SnGeSi2O8 [Cmmm], +1.6% biaxial strain in the (001) plane, other dimensions held by HSE03 -> calculated direct band gap 3.394 eV
ScGa3O6 [R3] by PBE0 -> calculated direct band gap 5.856 eV